crystal & space group & case & theory & ¹⁷O A-tensor eigenvalue of smallest magnitude [MHz] & intermediate-magnitude principal value of the ¹⁷O hyperfine tensor [MHz] & oxygen-17 hyperfine interaction tensor eigenvalue farthest from zero [MHz] & A_iso^core(¹⁷O) [MHz] \\
\hline
alpha-Al2O3 & R-3c, no. 167 & gold-for-aluminum substitution, charge -1, spin 1/2, about C1 symmetry, nucleus: O with 3 Al at 1.77 to 1.88 Å and 1 Au at 2.15 Å, 2.15 Å from the atom with the most spin & HSE06 & 4.78 & 6.19 & 8.65 & -0.93 \\
monoclinic HfO2 & P21/c, no. 14 & carbon–tungsten defect pair (C_O–W_Hf), charge -1, spin 1/2, on the O site with 4 Hf at a mean 2.20 Å, about C1 symmetry, nucleus: O with 1 W at 2.00 Å and 2 Hf at 2.05 to 2.12 Å, 2.0 Å from the atom with the most spin & HSE06 & 8.17 & -8.81 & 10.7 & 3.05 \\